* CdISbSe2(110) surface (C2/m, #12), thickness t = 7.9 Å: PBEsol calculated lowest direct band-gap energy E_dir 1.600 eV
* FeIr4P3Y2 (P-4m2, #115), Cr_Fe defect, site fraction 1/4: r2SCAN+rVV10 (remark: doubtful: it includes the strain energy of another functional's geometry) substitution energy 0.6 eV